{"formula": "SbGaSe₂Te", "case": "ultrathin sheet", "xc": "GGA-PBE", "E_vac − E_F [eV]": 5.36}
{"formula": "ZrHfC2", "sg": "Pmmn", "xc": "r²SCAN", "electronic density of states near the Fermi level (within about 0.2 eV) [states/eV per atom]": 0.122}